rhodium uranium oxide (Rh₂UO₆) (space group No. 136) | r2SCAN shifted to the HSE06 gap | calculated optical absorption onset relative to Eg: 0.19 eV | direct-transition absorption onset at α = 10 × 10⁴ cm⁻¹: 2.57 eV | α at 589 nm (direct transitions only): 0.00 per μm | ideal solar cell efficiency for a 0.5 μm thick absorber with direct absorption only: 15.7 %
iron tantalum molybdenum oxide (FeTaMoO₆) (space group No. 102) | r2SCAN+U shifted to the HSE06 gap | calculated optical absorption onset relative to Eg: 0.81 eV | direct-transition absorption onset at α = 10 × 10⁴ cm⁻¹: 2.68 eV | α at 589 nm (direct transitions only): 0.18 per μm | ideal solar cell efficiency for a 0.5 μm thick absorber with direct absorption only: 15.3 %
cesium potassium uranium sulfide (Cs₂KUS₄) (space group No. 10) | r2SCAN+rVV10 shifted to the HSE06 gap | calculated optical absorption onset relative to Eg: 0.35 eV | direct-transition absorption onset at α = 10 × 10⁴ cm⁻¹: 3.22 eV | α at 589 nm (direct transitions only): 0.00 per μm | ideal solar cell efficiency for a 0.5 μm thick absorber with direct absorption only: 8.5 %
BaEuCu₂Te₂F₂ (space group No. 99) | r2SCAN shifted to the HSE06 gap | calculated optical absorption onset relative to Eg: 0.56 eV | direct-transition absorption onset at α = 10 × 10⁴ cm⁻¹: 3.01 eV | α at 589 nm (direct transitions only): 0.060 per μm | ideal solar cell efficiency for a 0.5 μm thick absorber with direct absorption only: 12.0 %
Rb3NiPu2O9 (space group P-3m1) | r2SCAN+U shifted to the HSE06 gap | calculated optical absorption onset relative to Eg: 0.03 eV | direct-transition absorption onset at α = 10 × 10⁴ cm⁻¹: 0.57 eV | α at 589 nm (direct transitions only): 9.2 per μm | ideal solar cell efficiency for a 0.5 μm thick absorber with direct absorption only: 13.0 %
francium copper bromide (FrCuBr₃) (space group No. 139) | r2SCAN+rVV10 shifted to the HSE06 gap | calculated optical absorption onset relative to Eg: 0.04 eV | direct-transition absorption onset at α = 10 × 10⁴ cm⁻¹: 0.50 eV | ideal solar cell efficiency for a 0.5 μm thick absorber with direct absorption only: 12.3 %
Cm5Ru2O12 (space group C2/m) | r2SCAN shifted to the HSE06 gap | calculated optical absorption onset relative to Eg: 0.10 eV | direct-transition absorption onset at α = 10 × 10⁴ cm⁻¹: 2.15 eV | α at 589 nm (direct transitions only): 8.5 per μm | ideal solar cell efficiency for a 0.5 μm thick absorber with direct absorption only: 25.5 %
Cs2SnAs2 (space group Ibam) | r2SCAN+rVV10 shifted to the HSE06 gap | calculated optical absorption onset relative to Eg: 0.42 eV | direct-transition absorption onset at α = 10 × 10⁴ cm⁻¹: 2.27 eV | α at 589 nm (direct transitions only): 1.1 per μm | ideal solar cell efficiency for a 0.5 μm thick absorber with direct absorption only: 16.1 %